- tetragonal CuAl$_{2}$ intermetallic (space group I4/mcm, #140), free-standing 3 nm thick (101) film, 48 atomic layers, both faces Al-terminated and cut 0.34 Å above the next Cu layer, 300 K, current along [010]: RPBE on rescaled r2SCAN geometries (remark: not checked against measurements) G$_{ball}$/W 23.1 G₀/nm, ballistic conductance per unit area 0.585 ×10¹⁵ S/m², (G$_{bal}$/A)/(G$_{bal}$/A)_bulk 0.621, conductivity relative to bulk at the same constant relaxation time 0.395
- amorphous phase of In-Ga-Zn-O with 1:1:2 cation stoichiometry, O atom (of a hydroxyl; neighbours Zn at 2.05 Å (which has 5 O), In at 2.24 Å (6 O), Zn at 2.24 Å (4 O); H at 0.972 Å; 0.97 Å from the defect) at interstitial H (charge -1; as a hydroxyl; nearest metals Zn at 2.5 Å, In at 2.6 Å, Zn at 2.6 Å, Zn at 2.9 Å and Zn at 3.0 Å): HSE06 on r2SCAN geometries (remark: such values missed their lab check; a learned potential made the glass; it may ionize in a larger cell; metals trap two of the electrons, and in HSE06 such forms are almost never as stable as charge +1; includes a lasting rearrangement of the glass) ¹⁷O QCC (C_Q) -5.85 MHz, η$_{Q}$ 0.21
- reaction Al(C2H5)2(acac)* → Al(C2H5)2* + acac* on Al-terminated RuAl(100), acac: acetylacetonate: harmonic transition-state theory on r2SCAN+rVV10//rev-vdW-DF2 (remark: the same calculation in rev-vdW-DF2 missed its lab check on barriers; only an estimate, as no saddle converged) log10 k$_{fwd}$ (s⁻¹) at 200 °C -10.1, log10 k$_{fwd}$ (s⁻¹) at 300 °C -5.8, log10 k$_{fwd}$ (s⁻¹) at 400 °C -2.8, log₁₀(k_−1/s⁻¹), reverse step, per site with θ = 1 for each reacting adsorbate, T = 300 °C 8.4, log10 of the reactive sticking coefficient at 300 °C -2.8
- isolated slab of 8 cation layers cleaved from bulk α-Al$_{2}$O$_{3}$ (corundum, R$\bar{3}$c) along the (0001) plane, indexed on a 4.8 × 4.8 × 13.0 Å cell, with 1 H2O taken up on each face per 20 Å² cell: r2SCAN+rVV10 (remark: not checked against measurements) tensile surface stress along the 4.75 Å in-plane lattice vector (compression negative) -2.15 N/m, transverse surface stress (90° to the 4.75 Å cell axis, tensile > 0) -2.22 N/m, magnitude of the surface shear stress along the 4.75 Å cell edge 1.18 N/m
- reaction AlH(Cp)* → AlH* + (Cp)* on Al-terminated Al3Ta(110): RPBE//rev-vdW-DF2 (remark: this method puts whole depositions too far uphill) ΔE$_{rxn}$ (species adsorbed separately) 0.52 eV
- clean GaN (10$\bar{1}$0), reaction Be (adatom) + Ga (top layer) → Be (top layer) + Ga (adatom) (incorporation of an adatom), 1.32 nm² cell: HSE06-D3(BJ)//r2SCAN+rVV10 (remark: not checked against measurements) incorporation energy ΔE (exothermic negative) -2.00 eV
- AlN(10-10), with one F on each top Al and one H on each top N, after replacing 2.2 N per nm² by 3 F each, 0.93 nm² cell: r2SCAN+rVV10 (remark: a rebuilt layer, which a real surface needn't reach; from a provisional projection) mean ICOHP per F-Al bond, added F with 2 Al neighbors -4.87 eV, ICOBI-derived mean bond order of F–Al bonds formed by added F having 2 Al in the first coordination shell 0.36
- Pt on Te's site in free-standing monolayer 2H-MoTe2: DFT-HSE06 (remark: such sites, shapes and spins missed their lab check) nearest-neighbour Pt–Mo distance in charge state -1 2.59 Å, Pt Bader charge, charge state -1 -0.65 e, nearest-neighbour Pt–Mo distance in charge state -2 2.55 Å, Pt Bader charge, charge state -2 -0.68 e